First-principles data

formula	space group	system	theory	remark	me* [m₀]
C4F6	R-3m	at 4.5 GPa	HSE06+D3	doubtful	3.50
Cu2Se3Si	Cc	-2.4% biaxial strain parallel to (010)	r²SCAN	-	0.13
Cl6Cs2NaSc double perovskite	-	+2% biaxial strain parallel to (001)	PBEsol	doubtful: the result may have an error that comes from the set-up or the analysis	2.81
ClH3Si	Cmc21	-	LDA	-	0.68
Hg2PbS6Zn3	P1	-	PBEsol	-	0.25
CTe2	P42/mnm	-	r2SCAN+rVV10	-	0.61
Ba5Bi2OS	P4/mmm	-	PBEsol	-	0.17
Ag3KLiNaP2	R3m	-	MS2	doubtful	0.31
CdPb3S4	Pmm2	-	MS0	doubtful	0.35
F8Ge2Zr	C2/m	uniaxially strained by +0.5% along [010]	rev-vdW-DF2	doubtful	1.35
ordered In0.2Ga0.8P0.2As0.8	R3m	-	r²SCAN	-	0.05
C18H8Se4	P21/c	-	TASK	-	3.29